Calculated properties

GaAlO3 in Cm | PBEsol | ΔHf: -2.53 eV atom⁻¹